GGA-PBE run on Au3Zn (space group Pm-3m) finished: near-Fermi-level density of states (DOS, window half-width ≈ 0.2 eV) = 0.315 states/eV per atom, average Fermi velocity = 9.894 10⁵ m/s
DFT-LDA run on BiTaSe4 (space group Cm), sheet, 1 layer finished: near-Fermi-level density of states (DOS, window half-width ≈ 0.2 eV) = 0.278 states/eV per atom
GGA-PBE run on Mn2Fe3, (100) film, about 10 Å thick ({211} on the underlying cubic axes) finished: near-Fermi-level density of states (DOS, window half-width ≈ 0.2 eV) = 1.601 states/eV per atom
BLYP run on intermetallic WRh3 (space group P63/mmc) finished: near-Fermi-level density of states (DOS, window half-width ≈ 0.2 eV) = 0.776 states/eV per atom
GGA-PBE run on PtGe4 (platinum germanide) (space group P4/nbm), (101) surface plane, 5.7-Å-thick slab finished: near-Fermi-level density of states (DOS, window half-width ≈ 0.2 eV) = 0.390 states/eV per atom
DFT-LDA run on (001) intermetallic AgCuSn surface (space group I4/mmm), 12.6-Å-thick slab finished: near-Fermi-level density of states (DOS, window half-width ≈ 0.2 eV) = 0.329 states/eV per atom
MS2 run on (0001) hexagonal close-packed Zn surface, 4.9-Å-thick slab finished: near-Fermi-level density of states (DOS, window half-width ≈ 0.2 eV) = 0.278 states/eV per atom
PW91 run on AlGaNAs (space group R3m) finished: near-Fermi-level density of states (DOS, window half-width ≈ 0.2 eV) = 0.151 states/eV per atom, average Fermi velocity = 4.766 10⁵ m/s
DFT-LDA run on CsC8 (space group P6/mmm) finished: near-Fermi-level density of states (DOS, window half-width ≈ 0.2 eV) = 0.207 states/eV per atom
GGA-PBEsol run on NaFeAs (sodium iron arsenide) (space group P4/nmm), (100) surface plane, 5.9-Å-thick slab (remark: doubtful) finished: near-Fermi-level density of states (DOS, window half-width ≈ 0.2 eV) = 1.319 states/eV per atom
optB86b-vdW run on Co2ZrSi2 (cobalt zirconium silicide) (space group I4/mmm), (100) surface plane, 7.4-Å-thick slab finished: near-Fermi-level density of states (DOS, window half-width ≈ 0.2 eV) = 1.012 states/eV per atom
GGA-PBEsol run on rammelsbergite (NiAs2), (100) surface plane, 4.7-Å-thick slab finished: near-Fermi-level density of states (DOS, window half-width ≈ 0.2 eV) = 0.637 states/eV per atom